Formula	Case	Method	Remark	Surface work function prior to functionalisation [eV]
bare Ir(111)	ordered monolayer of the amine C12H27N (R-NH2 → RNH2*, R = dodecyl), 4.49 molecules per nm², 2 per cell	rev-vdW-DF2	not checked against measurements	5.78
bare (0001)-oriented ruthenium surface	ordered monolayer of the sulfonic acid C6H6O3S (R-SO3H → RSO3* + ½ H2, R = phenyl), molecules packed at 3.17 per nm², 1 to a cell	optB88-vdW on rev-vdW-DF2 geometries	not checked against measurements; noisy by about 0.05 eV	5.32
bare TiN(100)	ordered monolayer of the phosphonic acid C11H26NO3P (R-PO(OH)2 → RPO3H* + ½ H2, R = 11-aminoundecyl), 3.74 molecules per nm², 1 per cell	optB88-vdW on rev-vdW-DF2 geometries	not checked against measurements; noisy by about 0.05 eV	3.20
bare RuAl(110)	ordered monolayer of the thiol C7H8S (R-SH → RS* + ½ H2, R = benzyl), 3.19 molecules per nm², 2 per cell	r²SCAN+rVV10 on rev-vdW-DF2 geometries	not checked against measurements; r2SCAN+rVV10's magnetism here may be an artefact	4.82
bare (111)-oriented aluminum surface	ordered monolayer of the phosphonic acid C6H2F5O3P (R-PO(OH)2 → RPO3H* + ½ H2, R = pentafluorophenyl), molecules packed at 4.15 per nm², 2 to a cell	BEEF-vdW on rev-vdW-DF2 geometries	not checked against measurements	4.27
bare NiAl(110)	ordered monolayer of the phosphonic acid C10H6F17O3P (R-PO(OH)2 → RPO3H* + ½ H2, R = 1H,1H,2H,2H-perfluorodecyl), 2.47 molecules per nm², 2 per cell	optB88-vdW on rev-vdW-DF2 geometries	not checked against measurements; noisy by about 0.05 eV	4.87
uncoated θ-TaN(0001) whose outermost layer is Ta	ordered monolayer of the phosphonic acid C4H11O3P (R-PO(OH)2 → RPO3H* + ½ H2, R = butyl), molecules packed at 4.48 per nm², 1 to a cell	r²SCAN+rVV10 on rev-vdW-DF2 geometries	not checked against measurements	5.25
bare (110)-oriented tungsten surface	ordered monolayer of the thiol C6HF5S (R-SH → RS* + ½ H2, R = pentafluorophenyl), molecules packed at 3.54 per nm², 2 to a cell	r²SCAN+rVV10 on rev-vdW-DF2 geometries	not checked against measurements	5.01
bare Ti(0001)	ordered monolayer of the carboxylic acid C11H5F17O2 (R-COOH → RCOO* + ½ H2, R = 1H,1H,2H,2H-perfluorodecyl), 2.25 molecules per nm², 1 per cell	rev-vdW-DF2	not checked against measurements; r2SCAN+rVV10's magnetism here may be an artefact	4.57
bare (111)-oriented gold surface	ordered monolayer of the amine C6H7N (R-NH2 → RNH2*, R = phenyl), molecules packed at 3.92 per nm², 2 to a cell	BEEF-vdW on rev-vdW-DF2 geometries	not checked against measurements; without the herringbone reconstruction	5.39
bare Cu(110)	ordered monolayer of the phosphonic acid C4H11O3P (R-PO(OH)2 → RPO3H* + ½ H2, R = butyl), 3.19 molecules per nm², 2 per cell	r²SCAN+rVV10 on rev-vdW-DF2 geometries	not checked against measurements	4.56
bare (110)-oriented tantalum surface	ordered monolayer of the carboxylic acid C12H24O2 (R-COOH → RCOO* + ½ H2, R = undecyl), molecules packed at 4.35 per nm², 1 to a cell	r²SCAN+rVV10 on rev-vdW-DF2 geometries	not checked against measurements	5.01
bare WC(0001), ending in W	ordered monolayer of the carboxylic acid C9H18O2 (R-COOH → RCOO* + ½ H2, R = octyl), 3.9 molecules per nm², 2 per cell	rev-vdW-DF2	not checked against measurements	5.13
bare CoSi2(111), ending in a Si-Co-Si trilayer	ordered monolayer of the carboxylic acid C13H26O2 (R-COOH → RCOO* + ½ H2, R = dodecyl), molecules packed at 5.47 per nm², 2 to a cell	BEEF-vdW on rev-vdW-DF2 geometries	not checked against measurements	5.36
bare (111)-oriented platinum surface	ordered monolayer of the alkyne C6H10 (R-C≡CH → RCC* + ½ H2, R = butyl), molecules packed at 5 per nm², 1 to a cell	optB88-vdW on rev-vdW-DF2 geometries	not checked against measurements; noisy by about 0.05 eV	5.99
bare (111)-oriented silver surface	ordered monolayer of the carboxylic acid C12H24O3 (R-COOH → RCOO* + ½ H2, R = 11-hydroxyundecyl), molecules packed at 4.63 per nm², 1 to a cell	optB88-vdW on rev-vdW-DF2 geometries	not checked against measurements; noisy by about 0.05 eV	4.80
bare (0001)-oriented rhenium surface	ordered monolayer of the carboxylic acid C9H18O2 (R-COOH → RCOO* + ½ H2, R = octyl), molecules packed at 5.08 per nm², 1 to a cell	optB88-vdW on rev-vdW-DF2 geometries	not checked against measurements; noisy by about 0.05 eV	5.25
bare (111)-oriented nickel surface	ordered monolayer of the carboxylic acid C5H10O2 (R-COOH → RCOO* + ½ H2, R = butyl), molecules packed at 3.85 per nm², 1 to a cell	optB88-vdW on rev-vdW-DF2 geometries	not checked against measurements; noisy by about 0.05 eV	5.39